First-principles data

* SrMn4O6 (P-4m2): PBE+U total magnetic moment per atom 0.00 Bohr magnetons per atom
* Al8Co4NiPt2Ti (Imm2), under biaxial strain of +3% in the (001) plane: GGA-PBEsol calculated E_gap 0.00 eV